1. amorphous In-Ga-Zn-O (In:Ga:Zn = 2:3:1), O atom (of a hydroxyl; neighbours Ga at 1.90 Å (which has 5 O), In at 2.09 Å (6 O); H at 0.983 Å; 0.98 Å from the defect) at interstitial H (charge +1; as a hydroxyl; nearest metals Ga at 2.5 Å, Ga at 2.6 Å, Ga at 2.6 Å, Zn at 2.7 Å and In at 2.8 Å): r²SCAN (remark: not checked against measurements; a learned potential made the glass; without the cell's charged background, about 0.2 eV higher per unit of positive charge; with the core hole its sign may differ) initial-state O 1s core-level binding energy shift relative to the O average in the defect-free film 0.23 eV, O 1s BE shift (initial state only, same atom, defective minus pristine) 1.03 eV
2. amorphous In-Ga-Zn-O (In:Ga:Zn = 1:4:1), O atom (bonded to 1 In and 2 Ga; 3.91 Å from the defect) at an O vacancy (charge +2; the missing O was bonded to 2 Ga and 1 Zn; nearest metals Ga at 2.1 Å, Ga at 2.4 Å, Ga at 2.8 Å, Ga at 3.0 Å and Zn at 3.2 Å): r²SCAN (remark: not checked against measurements; a learned potential made the glass; without the cell's charged background, about 0.2 eV higher per unit of positive charge; with the core hole its sign may differ) initial-state O 1s core-level binding energy shift relative to the O average in the defect-free film -0.27 eV, O 1s BE shift (initial state only, same atom, defective minus pristine) 0.43 eV
3. amorphous Ga-Zn oxide (Ga:Zn = 1:5), O atom (bonded to 4 Zn; 3.08 Å from the defect) at an O vacancy holding one H (charge +1; as H on metal; the missing O was bonded to 1 Ga and 2 Zn; nearest metals Zn at 1.7 Å, Zn at 1.9 Å, Ga at 2.4 Å, Zn at 2.8 Å and Zn at 2.8 Å): r²SCAN (remark: not checked against measurements; a learned potential made the glass; without the cell's charged background, about 0.2 eV higher per unit of positive charge; with the core hole its sign may differ) initial-state O 1s core-level binding energy shift relative to the O average in the defect-free film 0.22 eV, O 1s BE shift (initial state only, same atom, defective minus pristine) 0.24 eV
4. amorphous InGaO_x (In/Ga = 1/1), O atom (bonded to 3 In and 1 Ga; 3.14 Å from the defect) at an O vacancy (charge 0; the missing O was bonded to 3 In and 1 Ga; nearest metals In at 1.7 Å, In at 2.0 Å, In at 2.4 Å, Ga at 2.4 Å and Ga at 3.4 Å): r²SCAN (remark: not checked against measurements; a learned potential made the glass; with the core hole its sign may differ) initial-state O 1s core-level binding energy shift relative to the O average in the defect-free film 0.30 eV, O 1s BE shift (initial state only, same atom, defective minus pristine) 0.04 eV
5. amorphous In-Ga-Zn-O (In:Ga:Zn = 1:3:6), O atom (bonded to 2 Ga and 1 Zn; to 2 Ga and 2 Zn without the defect; 3.75 Å from the defect) at an O vacancy (charge +2; the missing O was bonded to 1 Ga and 3 Zn; nearest metals Zn at 2.2 Å, Ga at 2.3 Å, Zn at 2.5 Å, Zn at 2.6 Å and Ga at 3.1 Å): r²SCAN (remark: not checked against measurements; a learned potential made the glass; includes a lasting rearrangement of the glass; without the cell's charged background, about 0.2 eV higher per unit of positive charge; with the core hole its sign may differ) initial-state O 1s core-level binding energy shift relative to the O average in the defect-free film 0.38 eV, O 1s BE shift (initial state only, same atom, defective minus pristine) -0.11 eV
6. amorphous In-Zn oxide (In:Zn = 2:1), O atom (bonded to 3 In and 1 Zn; 3.29 Å from the defect) at an O vacancy holding two H (charge +2; as one H on metal and a hydroxyl; the missing O was bonded to 4 In; nearest metals In at 1.9 Å, In at 2.0 Å, In at 2.4 Å, In at 2.6 Å and In at 3.3 Å): r²SCAN (remark: not checked against measurements; a learned potential made the glass; includes a lasting rearrangement of the glass; without the cell's charged background, about 0.2 eV higher per unit of positive charge; with the core hole its sign may differ) initial-state O 1s core-level binding energy shift relative to the O average in the defect-free film 0.09 eV, O 1s BE shift (initial state only, same atom, defective minus pristine) 0.12 eV
7. amorphous In-Ga-Zn-O (In:Ga:Zn = 3:1:1), O atom (bonded to 2 In and 1 Zn; 3.98 Å from the defect) at an O vacancy with one H 2.2 Å away (charge -1; as H on metal; the missing O was bonded to 2 In and 1 Zn; the metals nearest to the vacant site are In at 1.6 Å, Zn at 1.7 Å, In at 2.4 Å, Ga at 3.3 Å and In at 3.5 Å): r²SCAN (remark: not checked against measurements; a learned potential made the glass; it may ionize in a larger cell; metals trap two of the electrons, and in HSE06 such forms are almost never as stable as charge +1; without the cell's charged background, about 0.2 eV higher per unit of positive charge; with the core hole its sign may differ) initial-state O 1s core-level binding energy shift relative to the O average in the defect-free film -0.52 eV, O 1s BE shift (initial state only, same atom, defective minus pristine) -0.09 eV
8. amorphous InGaZnO4, O atom (bonded to 1 In and 3 Zn; 3.47 Å from the defect) at an O vacancy holding one H (charge -1; as H on metal; the missing O was bonded to 2 Ga and 1 Zn; nearest metals Ga at 1.4 Å, Zn at 1.9 Å, Ga at 2.3 Å, Ga at 3.0 Å and Zn at 3.4 Å): r²SCAN (remark: not checked against measurements; a learned potential made the glass; it may ionize in a larger cell; metals trap two of the electrons, and in HSE06 such forms are almost never as stable as charge +1; without the cell's charged background, about 0.2 eV higher per unit of positive charge; with the core hole its sign may differ) initial-state O 1s core-level binding energy shift relative to the O average in the defect-free film 0.04 eV, O 1s BE shift (initial state only, same atom, defective minus pristine) -0.29 eV
9. amorphous In-Ga-Zn-O (In:Ga:Zn = 3:2:1), O atom (bonded to 1 In, 1 Ga and 1 Zn; 3.36 Å from the defect) at an O vacancy with one H 2.0 Å away (charge -1; as H on metal; the missing O was bonded to 3 In and 1 Ga; the metals nearest to the vacant site are Ga at 1.8 Å, In at 1.8 Å, In at 2.2 Å, In at 2.4 Å and Ga at 3.8 Å): r²SCAN (remark: not checked against measurements; a learned potential made the glass; it may ionize in a larger cell; metals trap two of the electrons, and in HSE06 such forms are almost never as stable as charge +1; without the cell's charged background, about 0.2 eV higher per unit of positive charge; with the core hole its sign may differ) initial-state O 1s core-level binding energy shift relative to the O average in the defect-free film 0.00 eV, O 1s BE shift (initial state only, same atom, defective minus pristine) -0.02 eV
10. amorphous InGaO_x (In/Ga = 2/1), O atom (bonded to 3 In and 1 Ga; 3.13 Å from the defect) at an O vacancy holding one H (charge +1; as H on metal; the missing O was bonded to 1 In and 2 Ga; nearest metals Ga at 1.9 Å, Ga at 2.5 Å, In at 2.6 Å, In at 2.9 Å and Ga at 3.6 Å): r²SCAN (remark: not checked against measurements; a learned potential made the glass; without the cell's charged background, about 0.2 eV higher per unit of positive charge; with the core hole its sign may differ) initial-state O 1s core-level binding energy shift relative to the O average in the defect-free film 0.46 eV, O 1s BE shift (initial state only, same atom, defective minus pristine) 0.07 eV